We ran r2SCAN-L on Zr-site Nb (Nb_Zr) in ZrPdAs [P31m] (on 1 of 9 sublattice sites) and found that its density of states within about 0.4 eV of the Fermi level is 0.613 states/eV per atom.
When N-site B (B_N) (next to 2 Nb and 4 Ti) in Ti3Nb2C2N3 [I4/mmm] (on 1 of 15 sublattice sites) is calculated with vdW-DF2, the density of states within about 0.4 eV of the Fermi level is 0.402 states/eV per atom.
We ran r2SCAN+SOC on La2RuIr3 [P6_3/mmc] and found that its density of states within about 0.4 eV of the Fermi level is 0.776 states/eV per atom.
We ran PBEsol on a neutral Ir-on-Mg antisite defect (Ir_Mg) in Mg3Y3IrAgCu [P3] (27-site supercell) and found that its density of states within about 0.4 eV of the Fermi level is 0.708 states/eV per atom.
We ran PBEsol on a neutral Ni-on-Ta antisite defect (Ni_Ta) in Ta2Pd9Ni [P4/mmm] (48-site supercell) (remark: doubtful) and found that its density of states within about 0.4 eV of the Fermi level is 0.806 states/eV per atom, its spin polarisation near the Fermi level is -19.80 %, its net spin moment of the cell is 3.413 μB and its largest spin moment on one atom is 0.832 μB.
We ran r2SCAN on TaRh2Zn [I4/mmm] and found that its density of states within about 0.4 eV of the Fermi level is 0.306 states/eV per atom.
When Sr-site Hf (Hf_Sr) (site 2 of 2) in Sr3TaAl2O9 [P-3m1] (on 1 of 9 sublattice sites) is calculated with PBEsol, the density of states within about 0.4 eV of the Fermi level is 0.300 states/eV per atom.
When Ag7Al [Fm-3m] is calculated with PBEsol (remark: doubtful), the density of states within about 0.4 eV of the Fermi level is 0.251 states/eV per atom.
We ran PBEsol on Sc5TiIn6 [Immm] and found that its density of states within about 0.4 eV of the Fermi level is 0.767 states/eV per atom, its spin polarisation near the Fermi level is 9.11 %, its shear modulus (Hill average) is 45.98 GPa, its Young's modulus (Hill average) is 115.2 GPa, its largest spin moment on one atom is 1.136 μB and its Poisson's ratio (Hill average) is 0.252.
When V9Se8 [P1] is calculated with PBEsol, the density of states within about 0.4 eV of the Fermi level is 0.643 states/eV per atom.
When AuInSn [Cm] is calculated with PBEsol, the density of states within about 0.4 eV of the Fermi level is 0.373 states/eV per atom.
We ran PBEsol on Ni-site Pt (Pt_Ni) in Y2NiGe3 [P6/mmm] (on 1 of 4 sublattice sites) and found that its density of states within about 0.4 eV of the Fermi level is 0.377 states/eV per atom.